Computed values

compound	symmetry	case	method	remark	defect formation energy [eV]
Fr2KNiF6	I4/mmm	neutral H at an interstitial site (H_i), 30-atom supercell, referenced to the pure elements	HSE06	doubtful: it includes the strain energy of another functional's geometry	2.19